{"formula": "(101) surface of α-cristobalite SiO₂ with 4.9 Q³ silanols/nm²", "case": "gain peak (mostly the symmetric C-H stretch of CH3 bonded to N) in the infrared difference spectrum (after less before, reacting groups only, field normal to the surface, 20 cm-1 line width) of the step O-HfCl3* + MeNH2 → O-HfCl2(NHMe)* + HCl (earlier: HfCl4 binds at O-H and loses Cl as HCl), computational cell 1.6 nm² in area", "xc": "r²SCAN+rVV10", "remark": "not checked against measurements; the product may have lower forms", "per-cell gain in infrared absorption intensity, given as that of one equally tall line [km/mol]": 6.7}
{"formula": "bare Mo(110) surface", "case": "gain peak (mostly the bend of CH bonded to two C and O) in the infrared difference spectrum (after less before, reacting groups only, field normal to the surface, 20 cm-1 line width) of the step AlMe2(OiPr) → AlMe(OiPr)* + Me*, computational cell 1.1 nm² in area", "xc": "r²SCAN+rVV10", "remark": "not checked against measurements; the product may have lower forms", "per-cell gain in infrared absorption intensity, given as that of one equally tall line [km/mol]": 5.0}
{"formula": "hydroxylated monoclinic HfO₂(-111) slab carrying 2.3 bridging and 2.3 terminal OH groups per square nanometer", "case": "gain peak (mostly the S-O stretch of O bonded to S) in the infrared difference spectrum (after less before, reacting groups only, field normal to the surface, 20 cm-1 line width) of the step OH* + MeSO3H → O3SMe* + H2O, computational cell 1.3 nm² in area", "xc": "r²SCAN+rVV10", "remark": "not checked against measurements; the product may have lower forms", "per-cell gain in infrared absorption intensity, given as that of one equally tall line [km/mol]": 30}
{"formula": "(0001)-oriented α-Al₂O₃ with a hydroxylated surface (15.3 bridging OH sites/nm²)", "case": "gain peak (mostly the O-H stretch of hydrogen-bonded OH bonded to two Al and Ru; the higher in wavenumber of 2 such) in the infrared difference spectrum (after less before, reacting groups only, field normal to the surface, 20 cm-1 line width) of the step O-H* + RuCp2 → O-Ru(C5H5)* + CpH, computational cell 1.4 nm² in area", "xc": "r²SCAN+rVV10", "remark": "not checked against measurements; the product may have lower forms", "per-cell gain in infrared absorption intensity, given as that of one equally tall line [km/mol]": 6.5}
{"formula": "amorphous InGaZnO₄ surface carrying 6.9 × 10¹⁴ OH/cm²", "case": "gain peak (mostly the O-H stretch of weakly hydrogen-bonded OH bonded to Ga and W) in the infrared difference spectrum (after less before, reacting groups only, field normal to the surface, 20 cm-1 line width) of the step O-H* + WF6 → O-WF5* + HF, computational cell 1.2 nm² in area", "xc": "r²SCAN+rVV10", "remark": "not checked against measurements; one small patch, and a learned potential made the glass; the product may have lower forms", "per-cell gain in infrared absorption intensity, given as that of one equally tall line [km/mol]": 90}
{"formula": "H-terminated Si(110) (apart from the reaction site)", "case": "gain peak (mostly the Si-H stretch of SiH bonded to Si) in the infrared difference spectrum (after less before, reacting groups only, field normal to the surface, 20 cm-1 line width) of the step SiH2Cl* → SiH* + HCl(g) (at two bonded surface atoms (Si-SiH2Cl and Si-H)), computational cell 1.3 nm² in area", "xc": "r²SCAN+rVV10", "remark": "not checked against measurements; the product may have lower forms", "per-cell gain in infrared absorption intensity, given as that of one equally tall line [km/mol]": 8.4}
{"formula": "β-Si₃N₄(0001) with surface densities of 6.0 nm⁻² for NH₂ and 6.0 nm⁻² for NH", "case": "gain peak (mostly the symmetric N-H stretch of hydrogen-bonded NH2 bonded to Si) in the infrared difference spectrum (after less before, reacting groups only, field normal to the surface, 20 cm-1 line width) of the step N-H* + Si(nPr)(OMe)3 → N-Si(nPr)(OMe)2* + MeOH, computational cell 1.5 nm² in area", "xc": "r²SCAN+rVV10", "remark": "not checked against measurements; the product may have lower forms", "per-cell gain in infrared absorption intensity, given as that of one equally tall line [km/mol]": 17}
{"formula": "H-terminated diamond(111) (one H per surface C atom)", "case": "gain peak (mostly the antisymmetric deformation of CH3 bonded to N; the lower in wavenumber of 2 such) in the infrared difference spectrum (after less before, reacting groups only, field normal to the surface, 20 cm-1 line width) of the step C-H* + Hf(NMe2)4 → C-Hf(NMe2)3* + HNMe2, computational cell 0.9 nm² in area", "xc": "r²SCAN+rVV10", "remark": "not checked against measurements; the product may have lower forms", "per-cell gain in infrared absorption intensity, given as that of one equally tall line [km/mol]": 16}